the gas-phase dissociative electron attachment e⁻ + La(SMe)3 → La(SMe)2⁻ (rearranged) + SMe was studied in CCSD(T)//ωB97X-D3(BJ) (remark: not checked against measurements), where its thermochemical threshold energy at 0 K equals 2.74 eV.
the gas-phase dissociative electron attachment e⁻ + MgCp(SiH3) → Mg(SiH3) + Cp⁻ was studied in CCSD(T)//ωB97X-D3(BJ) (remark: not checked against measurements), where its thermochemical threshold energy at 0 K equals 1.94 eV.
Within CCSD(T)//ωB97X-D3(BJ), the SnCl3⁺ + NCO⁻ channel in the electron-impact ion-pair dissociation of gas-phase SnCl3(NCO) (remark: not checked against measurements) is found to have a thermochemical threshold energy at 0 K of 8.67 eV.
the gas-phase dissociative ionization W(CO)5(thf) + e⁻ → W(CO)5⁺ + C4H8O + 2 e⁻ (thf: tetrahydrofuran) was studied in r2SCAN-D4//ωB97X-D3(BJ) (remark: not checked against measurements), where its thermochemical threshold energy at 0 K equals 9.84 eV.
the gas-phase ion-pair formation e⁻ + AsMe2(OiPr) → AsMe2⁻ + OiPr⁺ (rearranged) + e⁻ was studied in PBE0-D3(BJ)//ωB97X-D3(BJ) (remark: not checked against measurements), where its thermochemical threshold energy at 0 K equals 8.05 eV.
the gas-phase ion-pair formation e⁻ + LaCl2(OEt) → LaCl(OEt)⁺ + Cl⁻ + e⁻ was studied in ωB97M-V//ωB97X-D3(BJ) (remark: not checked against measurements), where its thermochemical threshold energy at 0 K equals 6.99 eV.
the gas-phase ion-pair formation e⁻ + PdCpH → PdCp⁺ + H⁻ + e⁻ was studied in ωB97M-V//ωB97X-D3(BJ) (remark: not checked against measurements), where its thermochemical threshold energy at 0 K equals 8.55 eV.
In(SiCl3)Cl⁻ formation by electron attachment to gas-phase In(SiCl3)Cl2 with loss of a neutral chlorine atom was studied in CCSD(T)//ωB97X-D3(BJ) (remark: not checked against measurements), where its thermochemical threshold energy at 0 K equals 0.52 eV.